DFT results

Formula & Space group & Functional & Result \\
\hline
tetragonal ScY4Se5 & I4/m & DFT-r2SCAN & free-carrier plasma energy without interband screening 5.67 eV; lowest principal unscreened plasma frequency 5.58 eV; ħω of the lowest plasmon 2.72 eV; optical transparency window width ΔE above the plasmon 0.00 eV; negative of the ratio of the real to the imaginary part of the permittivity at 633 nm 2.0; solar-weighted absorptance of an optically thick sample 31 % \\
hexagonal Bi2Tl & P6/mmm & r2SCAN+rVV10 & free-carrier plasma energy without interband screening 7.84 eV; lowest principal unscreened plasma frequency 7.26 eV; ħω of the lowest plasmon 11.66 eV; negative of the ratio of the real to the imaginary part of the permittivity at 633 nm 1.2; solar-weighted absorptance of an optically thick sample 25 %; T_vis of a 10 nm film 27 % \\
Pd7ZnSb2Te2 & I4/mmm & DFT-r2SCAN & free-carrier plasma energy without interband screening 4.84 eV; lowest principal unscreened plasma frequency 2.61 eV; ħω of the lowest plasmon 14.36 eV; negative of the ratio of the real to the imaginary part of the permittivity at 633 nm 0.76; solar-weighted absorptance of an optically thick sample 31 %; T_vis of a 10 nm film 29 % \\
orthorhombic AlAuNi2 & Pmmn & DFT-r2SCAN & free-carrier plasma energy without interband screening 4.88 eV; lowest principal unscreened plasma frequency 4.37 eV; ħω of the lowest plasmon 15.21 eV; negative of the ratio of the real to the imaginary part of the permittivity at 633 nm 0.22; solar-weighted absorptance of an optically thick sample 39 %; T_vis of a 10 nm film 28 % \\